Task: estimate the Boltzmann equation in PET-MAD, on a structure that the potential relaxed and DFT didn't, with Al's mass set to 102.9 result for LaAlSe3 in Pnma, no. 62 (temperature: 300, grain: 10, mass of: Al, mass: 102.9).
Answer: share of the lattice thermal conductivity that is tunnelling between modes at 300 K by the Boltzmann equation in a learned potential, with one element's mass changed 15.51 %, share of the heat-carrying phonons' scattering that is by four-phonon collisions at 300 K by the Boltzmann equation in a learned potential, with one element's mass changed 6.4 %, free path beyond which half of the heat is carried at 300 K by the Boltzmann equation in a learned potential, with one element's mass changed 11.0 nm, lattice thermal conductivity along a at 300 K by the Boltzmann equation in a learned potential, with one element's mass changed 1.32 W/(m K), lattice thermal conductivity along b at 300 K by the Boltzmann equation in a learned potential, with one element's mass changed 1.73 W/(m K) and lattice thermal conductivity along c at 300 K by the Boltzmann equation in a learned potential, with one element's mass changed 1.38 W/(m K)

Q: What does Boltzmann equation in PET-MAD, on a structure that the potential relaxed and DFT didn't, with Sn's mass set to 47.9 give for Ca2Sn3O8 in C2/m, no. 12 (temperature: 300, mass of: Sn, mass: 47.9)?
A: The share of the lattice thermal conductivity that is tunnelling between modes at 300 K by the Boltzmann equation in a learned potential, with one element's mass changed is 3.28 %, the share of the heat-carrying phonons' scattering that is by four-phonon collisions at 300 K by the Boltzmann equation in a learned potential, with one element's mass changed is 3.8 %, the free path beyond which half of the heat is carried at 300 K by the Boltzmann equation in a learned potential, with one element's mass changed is 48.2 nm, the lattice thermal conductivity along a at 300 K by the Boltzmann equation in a learned potential, with one element's mass changed is 8.12 W/(m K), the lattice thermal conductivity along b at 300 K by the Boltzmann equation in a learned potential, with one element's mass changed is 12.88 W/(m K) and the lattice thermal conductivity along c at 300 K by the Boltzmann equation in a learned potential, with one element's mass changed is 12.71 W/(m K).

Task: estimate the Boltzmann equation in PET-OMat, on a structure that the potential relaxed and DFT didn't, with Zn's mass set to 9 result for CsTbZnSe3 in Cmcm, no. 63 (temperature: 300, mass of: Zn, mass: 9.0).
Answer: share of the lattice thermal conductivity that is tunnelling between modes at 300 K by the Boltzmann equation in a learned potential, with one element's mass changed 6.64 %, share of the heat-carrying phonons' scattering that is by four-phonon collisions at 300 K by the Boltzmann equation in a learned potential, with one element's mass changed 17.1 %, free path beyond which half of the heat is carried at 300 K by the Boltzmann equation in a learned potential, with one element's mass changed 7.8 nm, lattice thermal conductivity along a at 300 K by the Boltzmann equation in a learned potential, with one element's mass changed 1.67 W/(m K), lattice thermal conductivity along b at 300 K by the Boltzmann equation in a learned potential, with one element's mass changed 0.38 W/(m K) and lattice thermal conductivity along c at 300 K by the Boltzmann equation in a learned potential, with one element's mass changed 0.97 W/(m K)

Q: What does Boltzmann equation in PET-OMat, on a structure that the potential relaxed and DFT didn't, with Ga's mass set to 52 give for gallium vanadate in Cmcm, no. 63 (temperature: 300, mass of: Ga, mass: 52.0)?
A: The share of the lattice thermal conductivity that is tunnelling between modes at 300 K by the Boltzmann equation in a learned potential, with one element's mass changed is 4.00 %, the share of the heat-carrying phonons' scattering that is by four-phonon collisions at 300 K by the Boltzmann equation in a learned potential, with one element's mass changed is 4.0 %, the free path beyond which half of the heat is carried at 300 K by the Boltzmann equation in a learned potential, with one element's mass changed is 34.7 nm, the lattice thermal conductivity along a at 300 K by the Boltzmann equation in a learned potential, with one element's mass changed is 12.27 W/(m K), the lattice thermal conductivity along b at 300 K by the Boltzmann equation in a learned potential, with one element's mass changed is 9.54 W/(m K) and the lattice thermal conductivity along c at 300 K by the Boltzmann equation in a learned potential, with one element's mass changed is 8.37 W/(m K).

Task: estimate the Boltzmann equation in PET-MAD, on a structure that the potential relaxed and DFT didn't, with La's mass set to 209 result for La2SO6 in C2/c, no. 15 (temperature: 300, mass of: La, mass: 209.0).
Answer: share of the lattice thermal conductivity that is tunnelling between modes at 300 K by the Boltzmann equation in a learned potential, with one element's mass changed 10.00 %, share of the heat-carrying phonons' scattering that is by four-phonon collisions at 300 K by the Boltzmann equation in a learned potential, with one element's mass changed 9.0 %, free path beyond which half of the heat is carried at 300 K by the Boltzmann equation in a learned potential, with one element's mass changed 9.3 nm, lattice thermal conductivity along a at 300 K by the Boltzmann equation in a learned potential, with one element's mass changed 2.00 W/(m K), lattice thermal conductivity along b at 300 K by the Boltzmann equation in a learned potential, with one element's mass changed 3.50 W/(m K) and lattice thermal conductivity along c at 300 K by the Boltzmann equation in a learned potential, with one element's mass changed 3.39 W/(m K)